monoclinic CdZnTe2 (Cm) by HSE -> theoretical band gap 1.7 eV